W4Mo3 (I4/mmm) was studied in EAM (force field), where its elastic constant C44 equals 136.3 GPa, its Poisson's ratio (Hill average) equals 0.291, its longitudinal speed of sound in a polycrystal equals 5.586 km/s, its transverse speed of sound in a polycrystal equals 3.033 km/s and its elastic Debye temperature equals 401.1 K.